Calculated properties

AcCrPuO6 (P-31c) was studied in DFT-r2SCAN, where its E_form equals -2.94 eV atom⁻¹.
monoclinic AlCs3Ge2O7 (C2/c) was studied in DFT-r2SCAN, where its E_form equals -2.23 eV atom⁻¹.
Within DFT-r2SCAN, tetragonal Hf3PdRu2 (P4/mmm) is found to have an E_form of -0.76 eV atom⁻¹.
Within DFT-r2SCAN, niobium germanium carbide MAX phase (P6_3/mmc) is found to have an E_form of -0.60 eV atom⁻¹.
monoclinic Bi3Pd2Sr (C2/m) was studied in r2SCAN+rVV10, where its E_form equals -0.42 eV atom⁻¹.
monoclinic AgB2O6P (C2/c) was studied in r2SCAN+rVV10, where its E_form equals -2.10 eV atom⁻¹.
Within DFT-r2SCAN, tetragonal Mo4VW5 (P4/mmm) is found to have an E_form of -0.04 eV atom⁻¹.
orthorhombic CsF7Pu2 (Cmmm) was studied in r2SCAN+U, where its E_form equals -3.92 eV atom⁻¹.
Rb5Se3 (I4/m) was studied in r2SCAN+rVV10, where its E_form equals -1.24 eV atom⁻¹.
orthorhombic BO6RbSi2 (P2_12_12_1) was studied in DFT-r2SCAN, where its E_form equals -2.84 eV atom⁻¹.
trigonal BaO6TaV (P3) was studied in DFT-r2SCAN, where its E_form equals -3.00 eV atom⁻¹.
hexagonal Ir3Th7 (P6_3mc) was studied in DFT-r2SCAN, where its E_form equals -0.71 eV atom⁻¹.
Within DFT-r2SCAN, tetragonal MoV2Zn (P4/mmm) is found to have an E_form of -0.06 eV atom⁻¹.
trigonal Cl6CsInNp (P312) was studied in r2SCAN+U, where its E_form equals -1.92 eV atom⁻¹.
Within DFT-r2SCAN, trigonal Ca2ClH3 (P-3m1) is found to have an E_form of -1.20 eV atom⁻¹.
Within r2SCAN+rVV10, hexagonal PtSbSr (P-6m2) is found to have an E_form of -1.06 eV atom⁻¹.
Within r2SCAN+rVV10, monoclinic Br6Ca2Pb (C2/m) is found to have an E_form of -1.87 eV atom⁻¹.
Within r2SCAN+U+rVV10, orthorhombic Cl8CrRb5 (Cmmm) is found to have an E_form of -1.98 eV atom⁻¹.
Within DFT-r2SCAN, hexagonal Al6CuSi2 (P-62m) is found to have an E_form of 0.05 eV atom⁻¹.
Within r2SCAN+rVV10, monoclinic As2La6PSe3 (C2/m) is found to have an E_form of -2.12 eV atom⁻¹.
Within r2SCAN+U, tetragonal F8Fe2Mn (I-42m) is found to have an E_form of -2.69 eV atom⁻¹.
CaRu2B2 (C2/c) was studied in DFT-r2SCAN, where its E_form equals -0.41 eV atom⁻¹.
tetragonal BaCa2Mg (I4/mmm) was studied in DFT-r2SCAN, where its E_form equals -0.01 eV atom⁻¹.
orthorhombic AuKSe5 (Ibam) was studied in r2SCAN+rVV10, where its E_form equals -0.37 eV atom⁻¹.